Task: estimate the r2SCAN+D3(BJ) result for C<sub>12</sub>H<sub>9</sub>NOS<sub>2</sub> (space group P2<sub>1</sub>/c, #14) (external pressure of 1 GPa) (remark: without LO-TO splitting).
Answer: maximum zone-center phonon frequency (no LO-TO splitting) 3286 cm-1